We ran PBE+D3(BJ) on Ga2SeS (space group P3m1) (+3% uniaxial strain along [1-100]) and found that its mean transverse strain is -0.696 %. We ran DFT (r2SCAN) on Ta2Nb2VMoN6 (space group P-6) (+1% uniaxial strain along [0001]) and found that its mean transverse strain is -0.206 %.